Task: estimate the transition-state theory on r2SCAN+rVV10 result for the reaction N-H* + BCl3 → N-BCl2* + HCl on amorphous Si2N2O (1.7 NH2/nm², 3.4 OH/nm², 3.4 NH/nm²) (1.18 nm² surface unit cell, gas-phase pressure of 10 Pa) (remark: this method missed its lab check on sticking probabilities; its edge-sharing tetrahedra may be unusually reactive; one patch of a glass that a learned potential made; the adsorbed by-product has given its proton to another atom; the slab has a lower form; with estimated vibrations).
Answer: log10(k_rev/s⁻¹) at 250 °C 10.3

Q: What does r2SCAN ΔSCF on r2SCAN+rVV10 geometries give for a Cl atom (bonded to Ta; Cl-Ta 2.26 Å) of intact adsorbed TaCl5 on low-cristobalite SiO2 (101) facet carrying trimethylsilyloxy groups at 2.4/nm² and OH at 2.4/nm² (areal coverage of 0.61 per square nanometer) (remark: its lab check passed, but had no case like this; one of several forms of this termination)?
A: The Cl 2p3/2 BE (vs. E_vac of the adsorbate-free surface, one-point calibration to experiment) is 204.67 eV.

Q: What does r²SCAN give for hydrogen at an interstitial site in cubic Y2O3 (charge +1, C1 symmetry, local vibrational mode: the 2nd highest of 3, a bend or wag of H across its bond to O)?
A: The Δω_harm (H→D at the defect) is -276.9 cm-1, the ratio of harmonic wavenumbers before and after replacing the H atom in the defect with deuterium is 1.374 and the change in harmonic vibrational frequency on ¹⁸O labelling of one ¹⁶O lying 0.99 Å from the H of the defect is -1.2 cm-1.

Task: estimate the HSE06 on r2SCAN geometries result for an O atom (bonded to 2 In and 1 Ga; 3.67 Å from the defect) at an O vacancy (charge +2; the missing O was bonded to 1 In and 2 Ga; nearest metals Ga at 2.1 Å, In at 2.4 Å, Ga at 2.6 Å, In at 3.3 Å and In at 3.3 Å) in a-In-Ga-O (cation ratio In:Ga = 2:1) (remark: such values missed their lab check; a learned potential made the glass).
Answer: nuclear quadrupole coupling constant C_Q of ¹⁷O 4.64 MHz

Q: What does RPBE//rev-vdW-DF2 give for the SiHI3 adsorbate on the Co/Si-terminated CoSi(100) facet (remark: the same calculation in rev-vdW-DF2 missed its lab check on binding energies; an adsorbate has partly split; some starts fell apart, so it may be short-lived)?
A: The harmonic Gibbs free energy of adsorption at 10 Pa and 200 °C is 0.13 eV, the harmonic Gibbs free energy of adsorption at 10 Pa and 300 °C is 0.41 eV and the harmonic Gibbs free energy of adsorption at 10 Pa and 400 °C is 0.67 eV.

Task: estimate the PBE0-D3(BJ)/SMD//B3LYP-D4 result for Si-N hydrolysis of Si(OSiH3)2(NH2)-NHSiH3 (SiON cluster model) by H2O(l) (pure water, 3 explicit water molecules added, via the associative pathway) (remark: this method missed its lab check).
Answer: complexation free energy at 25 °C (reactant complex minus separated reactants) 11.3 kJ/mol, first transition-state Gibbs energy referenced to infinitely separated reactants (silicon–oxygen bond formation and 3 hydrogen transfers, 25 °C) 77.4 kJ/mol, ΔG(INT1, adduct) at 25 °C relative to separated reactants -4.2 kJ/mol, ΔG‡ of TS2 (2 H transfers) measured from the separated reactants at 25 °C 39.6 kJ/mol, free energy of intermediate 2 (an adduct) with respect to the isolated reactants at 25 °C 14.9 kJ/mol and ΔG of the product complex vs. separated reactants (25 °C) -31.6 kJ/mol

Q: What does HISS give for nitrogen substituting for oxygen in amorphous indium gallium oxide with In:Ga = 3:1 (O site originally coordinated by three In atoms at 2.14, 2.19 and 2.28 Å) (remark: a learned potential made the glass; not checked against measurements, and a related check on crystals missed; a single hole may be bound too weakly; one site in one model)?
A: The Ec − ε(+/0) is 0.43 eV, the Ec − ε(0/−) is 0.77 eV, the ε(+/0) − Ev is 2.86 eV and the ε(0/−) − Ev is 2.52 eV.

Q: What does ωB97M-V//ωB97X-D3(BJ) give for the gas-phase dissociative ionization e⁻ + TiF(NH3) → TiF + NH3⁺ + 2 e⁻ (remark: not checked against measurements; a ground state's spin is unsure)?
A: The 0 K thermochemical limit for the reaction is 10.98 eV.